Computed values

r²SCAN+rVV10 on rescaled r²SCAN geometries predicts that F at a vacancy trap on the Ta sublattice of Ta5N6 (P63/mcm) (energetically preferred Ta site, 2 Ta and 4 N in the coordination shell of F) (remark: not checked against measurements; the real crystal is probably full of vacancies, unlike this ideal one; includes the vacancy's move to another kind of site; a site further from the vacancy may bind it more) has an interstitial F–vacancy binding energy without zero-point correction (positive = attractive) of 0.01 eV and a trapping energy of interstitial fluorine at the vacancy (positive if trapping is favourable, including r2SCAN zero-point energy) of 0.00 eV.
rev-vdW-DF2 gives an ordered monolayer of the thiol C10H5F17S (R-SH → RS* + ½ H2, R = 1H,1H,2H,2H-perfluorodecyl) on bare Ti(0001) surface (2.25 molecules per square nanometre, with 1 in the computational cell) (remark: not checked against measurements; r2SCAN+rVV10's magnetism here may be an artefact; without spin, though the layer may be magnetic) a ΔE_rxn per molecule (vs uncoated surface + gas, negative if favourable) of -3.64 eV and a monolayer formation energy per unit area from the uncoated surface and the gas (negative if favourable) of -8.2 eV/nm².
HSE06 gives interstitial O atom in the vicinity of the a-HfO2/a-In2O3 interface (1.1 Å into the amorphous In2O3 from interface 2, bonded to 2 In + 1 O at charge +2, bonded to 1 Hf + 3 In at charge -2) (remark: one site in one model; a metastable level; the glass itself may hold the carrier; includes a wider rearrangement of the stack; the defect moves or rebonds away from this site; not converged with the cell's size; its depth differs with its charge; this method missed its lab check) an ε(+1/0) − E_VBM, a-In2O3 of 0.67 eV, a depth of the (+1/0) defect level below the conduction band edge of amorphous In2O3 of 1.36 eV, an ε(+1/0) − E_VBM, a-HfO2 of 0.69 eV and a depth of the (+1/0) defect level below the conduction band edge of amorphous HfO2 of 4.86 eV.
RPBE//rev-vdW-DF2 predicts that the reaction Rh(EtCp)(cod)* + H* → Rh(cod)* + EtCpH* on Rh(211) (EtCpH: 1-ethylcyclopentadiene, cod: 1,5-cyclooctadiene) (remark: an adsorbate's ring lies on the surface, and has nearly left its metal; the saddle is only one stage's, and another may be higher; a lower path, on which other bonds change too, may exist; the barrier may be far too high, as the path may not begin at the reactant's lowest pose; DFT didn't follow the whole path) has a reaction barrier referenced to the separately adsorbed reactants of 1.04 eV.
r²SCAN+rVV10 gives a shorted capacitor of polar (Pca21) Hf0.5Zr0.5O2 (111) between Pt(111) electrodes (6 cation planes thick, ordered alloy, fcc Pt strained to fit the film, abrupt single-domain model, polarization counted from cubic fluorite, with Y in place of all the outermost cations and 1/2 O removed for each outermost cation at its top interface, polarized toward the top interface, at the interface that the polarization points away from) (remark: not checked against measurements; an electrode reconstructed) an interfacial Zr–Pt contact density (Zr in the film, Pt in the electrode) of 8.8 per nm², a minimum Zr(film)–Pt(electrode) interatomic distance d_min of 3.15 Å and an interatomic distance averaged over Zr(film)···Pt(electrode) contacts of 3.37 Å.
r²SCAN on HSE06 geometries gives a pair made of C replacing O and Mg replacing Hf (C_O–Mg_Hf) in ordered Hf0.5Zr0.5O2 (Pc) (polar orthorhombic phase, Hf and Zr in alternate (001) planes, charge +1, spin 1/2, on the O site with 2 Hf and 1 Zr at a mean 2.11 Å, about C1 symmetry, nucleus: Hf with 6 O at 2.10 to 2.27 Å and 1 C at 2.26 Å, 2.26 Å from the atom with the most spin) (remark: this charge is never the stable one; the isotropic part lacks core polarization) an isotropic hyperfine coupling constant of ¹⁷⁷Hf of -18.8 MHz and a ¹⁷⁷Hf dipolar HFC A_dip (A∥ = A_iso + 2A_dip) of 3.90 MHz.
HSE06 on r²SCAN geometries gives an In atom (bonded to 6 O; to 7 O without the defect; 3.72 Å from the defect) at interstitial H (charge +1; as a hydroxyl; nearest metals Zn at 2.5 Å, Zn at 2.6 Å, In at 2.8 Å, In at 2.8 Å and In at 3.2 Å) in amorphous In-Ga-Zn-O (In:Ga:Zn = 2:1:2) (remark: such values missed their lab check, which had only other elements; a learned potential made the glass; includes a lasting rearrangement of the glass; the sign means little, as η is near 1) a ¹¹⁵In NQCC (C_Q) of 237 MHz.
rev-vdW-DF2 predicts that an ordered monolayer of the carboxylic acid C9H18O2 (R-COOH → RCOO* + H*, R = octyl, H* on a surface anion) on bare AlN(10-10) (3.24 molecules per nm², 1 per cell) has a total number of gauche linkages in the tails of 0 per cell, a mean number of adsorbate–substrate bonds of 2 per molecule and an average O–Al bond length (molecule–surface) of 1.88 Å.